First-principles data

MeCpH adsorbed on Al-terminated D023-ZrAl3(110), MeCpH: 1-methylcyclopentadiene
functional: detailed balance with unit sticking on rev-vdW-DF2
remark: this method missed its lab check on binding energies
log10 of the desorption rate constant in s⁻¹ at 200 °C: 6.3
log10 of the desorption rate constant in s⁻¹ at 300 °C: 8.3
log10 of the desorption rate constant in s⁻¹ at 400 °C: 9.7

CH3N(CH3)CH2C(CH3)O adsorbed on Al-terminated NiAl(100)
functional: detailed balance with unit sticking on optB88-vdW//rev-vdW-DF2
remark: the same calculation in rev-vdW-DF2 missed its lab check on binding energies
log10 of the desorption rate constant in s⁻¹ at 200 °C: -16.2
log10 of the desorption rate constant in s⁻¹ at 300 °C: -9.8
log10 of the desorption rate constant in s⁻¹ at 400 °C: -5.4

Co(0001) with adsorbed H2O2
functional: detailed balance with unit sticking on rev-vdW-DF2
remark: this method missed its lab check on binding energies; some starts fell apart, so it may be short-lived
log10 of the desorption rate constant in s⁻¹ at 200 °C: 9.7
log10 of the desorption rate constant in s⁻¹ at 300 °C: 10.6
log10 of the desorption rate constant in s⁻¹ at 400 °C: 11.2

AlH3(N(CH3)3)* on Al-terminated Ni2Al3(10-11)
functional: detailed balance with unit sticking on RPBE//rev-vdW-DF2
remark: the same calculation in rev-vdW-DF2 missed its lab check on binding energies
log10 of the desorption rate constant in s⁻¹ at 200 °C: 5.1
log10 of the desorption rate constant in s⁻¹ at 300 °C: 7.3
log10 of the desorption rate constant in s⁻¹ at 400 °C: 8.8

Si-terminated hexagonal MoSi2(10-11) with adsorbed PH3
functional: detailed balance with unit sticking on optB88-vdW//rev-vdW-DF2
remark: the same calculation in rev-vdW-DF2 missed its lab check on binding energies
log10 of the desorption rate constant in s⁻¹ at 200 °C: 7.4
log10 of the desorption rate constant in s⁻¹ at 300 °C: 8.9
log10 of the desorption rate constant in s⁻¹ at 400 °C: 10.0

Pt(CH3)2(CO)2 adsorbed on Pt(111)
functional: detailed balance with unit sticking on rev-vdW-DF2
remark: this method missed its lab check on binding energies
log10 of the desorption rate constant in s⁻¹ at 200 °C: -10.2
log10 of the desorption rate constant in s⁻¹ at 300 °C: -5.3
log10 of the desorption rate constant in s⁻¹ at 400 °C: -1.9

cyclo-[CH(SiH3)CHCHCHCH] on Si-terminated Mo5Si3(110)
functional: detailed balance with unit sticking on r2SCAN+rVV10//rev-vdW-DF2
remark: the same calculation in rev-vdW-DF2 missed its lab check on binding energies; some starts fell apart, so it may be short-lived
log10 of the desorption rate constant in s⁻¹ at 200 °C: -1.3
log10 of the desorption rate constant in s⁻¹ at 300 °C: 2.4
log10 of the desorption rate constant in s⁻¹ at 400 °C: 4.9

AlCl on Al/Cu-terminated η2-CuAl(001) (axis setting b < c < a)
functional: detailed balance with unit sticking on RPBE//rev-vdW-DF2
remark: the same calculation in rev-vdW-DF2 missed its lab check on binding energies
log10 of the desorption rate constant in s⁻¹ at 200 °C: 1.7
log10 of the desorption rate constant in s⁻¹ at 300 °C: 4.2
log10 of the desorption rate constant in s⁻¹ at 400 °C: 5.9

Al(Me-amd)(CH3)2 adsorbed on Rh(111), Me-amd: N,N'-dimethylacetamidinate
functional: detailed balance with unit sticking on rev-vdW-DF2
remark: this method missed its lab check on binding energies; some starts fell apart, so it may be short-lived
log10 of the desorption rate constant in s⁻¹ at 300 °C: -0.3
log10 of the desorption rate constant in s⁻¹ at 400 °C: 2.8

Ir(100) with adsorbed Ir(CH2CHCH2)3
functional: detailed balance with unit sticking on optB88-vdW//rev-vdW-DF2
remark: the same calculation in rev-vdW-DF2 missed its lab check on binding energies
log10 of the desorption rate constant in s⁻¹ at 200 °C: -1.1
log10 of the desorption rate constant in s⁻¹ at 300 °C: 2.2
log10 of the desorption rate constant in s⁻¹ at 400 °C: 4.5

CH3NC(CH3)NCH2 adsorbate on the Co/Si-terminated CoSi2(110) facet
functional: detailed balance with unit sticking on rev-vdW-DF2
remark: this method missed its lab check on binding energies
log10 of the desorption rate constant in s⁻¹ at 200 °C: -15.4
log10 of the desorption rate constant in s⁻¹ at 300 °C: -9.3
log10 of the desorption rate constant in s⁻¹ at 400 °C: -5.1

adsorbed AlClI2 on θ-CuAl2(101) with mixed Al/Cu termination
functional: detailed balance with unit sticking on rev-vdW-DF2
remark: this method missed its lab check on binding energies; some starts fell apart, so it may be short-lived
log10 of the desorption rate constant in s⁻¹ at 200 °C: -2.2
log10 of the desorption rate constant in s⁻¹ at 300 °C: 1.0
log10 of the desorption rate constant in s⁻¹ at 400 °C: 3.3

Al(C2H5)2F adsorbate on the Al/Ru-terminated RuAl(110) facet
functional: detailed balance with unit sticking on rev-vdW-DF2
remark: this method missed its lab check on binding energies
log10 of the desorption rate constant in s⁻¹ at 200 °C: -2.4
log10 of the desorption rate constant in s⁻¹ at 300 °C: 1.3
log10 of the desorption rate constant in s⁻¹ at 400 °C: 3.9

HfCpCl3 adsorbed on Hf/N-terminated HfN(100)
functional: detailed balance with unit sticking on RPBE//rev-vdW-DF2
remark: the same calculation in rev-vdW-DF2 missed its lab check on binding energies
log10 of the desorption rate constant in s⁻¹ at 200 °C: 4.5
log10 of the desorption rate constant in s⁻¹ at 300 °C: 7.0
log10 of the desorption rate constant in s⁻¹ at 400 °C: 8.8